DFT results

Within HSE06 (relaxed in HSE06), substitutional F on the O site in amorphous Ga-Zn-O (Ga:Zn = 1:2) (site: O, original bonds: O–Ga 1.86 Å, O–Ga 1.88 Å, O–Zn 1.96 Å) (remark: a learned potential made the glass; not checked against measurements; one site in one model) is found to have a reaction energy of filling the O vacancy (negative if favourable) (from ½F2, charge 0 when empty and +1 when filled, Fermi level at the conduction band minimum) of -4.22 eV and a reaction energy of filling the O vacancy (negative if favourable) (from ½F2, charge +2 when empty and +1 when filled, Fermi level at the conduction band minimum) of -5.31 eV.